{"compound": "gas-phase reaction In(OiPr)3 → In(OiPr)2 + OiPr", "method": "PBE0-D3(BJ)", "remark": "not checked against measurements", "bond dissociation enthalpy at 298 K [kJ/mol]": 280.5, "reaction entropy at 298 K and 1 bar [J/(mol K)]": 203}
{"compound": "gas-phase reaction SnMe3(NCO) → SnMe3 + NCO", "method": "PBE0-D3(BJ)", "remark": "not checked against measurements", "bond dissociation enthalpy at 298 K [kJ/mol]": 400.9, "reaction entropy at 298 K and 1 bar [J/(mol K)]": 149}
{"compound": "gas-phase reaction Co(guan)3 → Co(guan)2 + guan", "system": "guan: N,N'-diisopropyl-2-dimethylamidoguanidinato", "method": "PBE0-D3(BJ)", "remark": "not checked against measurements; the functionals disagree widely; a ground state's spin is unsure", "bond dissociation enthalpy at 298 K [kJ/mol]": 103.2, "reaction entropy at 298 K and 1 bar [J/(mol K)]": 292}
{"compound": "gas-phase reaction Te(nPr)Cl → TeCl + nPr", "method": "r2SCAN-D4//PBE0-D3(BJ)", "remark": "spin-orbit coupling is treated only roughly", "bond dissociation enthalpy at 298 K [kJ/mol]": 196.2}
{"compound": "gas-phase reaction InH3(PH3) → InH3 + PH3", "method": "PBE0-D3(BJ)", "remark": "this method missed its lab check", "bond dissociation enthalpy at 298 K [kJ/mol]": 44.5, "reaction entropy at 298 K and 1 bar [J/(mol K)]": 115}
{"compound": "gas-phase reaction BHF2 → BF2 + H", "method": "PBE0-D3(BJ)", "remark": "not checked against measurements", "bond dissociation enthalpy at 298 K [kJ/mol]": 435.2, "reaction entropy at 298 K and 1 bar [J/(mol K)]": 117}
{"compound": "gas-phase reaction Pt(CO)3(PF3) → Pt(CO)2(PF3) + CO", "method": "ωB97M(2)//PBE0-D3(BJ)", "remark": "not checked against measurements", "bond dissociation enthalpy at 298 K [kJ/mol]": 72.8}
{"compound": "gas-phase reaction CrBr2 → CrBr + Br", "method": "ωB97M(2)//PBE0-D3(BJ)", "bond dissociation enthalpy at 298 K [kJ/mol]": 319.8}
{"compound": "gas-phase reaction GeMe3(OSiH3) → GeMe2(OSiH3) + Me", "method": "CCSD(T)//PBE0-D3(BJ)", "bond dissociation enthalpy at 298 K [kJ/mol]": 341.9}
{"compound": "gas-phase reaction VO(OEt)3 → VO(OEt)2 + OEt", "method": "PBE0-D3(BJ)", "remark": "not checked against measurements", "bond dissociation enthalpy at 298 K [kJ/mol]": 334.2, "reaction entropy at 298 K and 1 bar [J/(mol K)]": 190}
{"compound": "gas-phase reaction Ta(OH)2 → Ta(OH) + OH", "method": "PBE0-D3(BJ)", "remark": "not checked against measurements; a ground state's spin is unsure; spin-orbit coupling is treated only roughly", "bond dissociation enthalpy at 298 K [kJ/mol]": 552.5, "reaction entropy at 298 K and 1 bar [J/(mol K)]": 143}
{"compound": "the gas-phase reaction AlCl3(py) → AlCl3 + pyridine", "system": "py: pyridine", "method": "ωB97M(2)//PBE0-D3(BJ)", "remark": "this method missed its lab check", "bond dissociation enthalpy at 298 K [kJ/mol]": 171.9}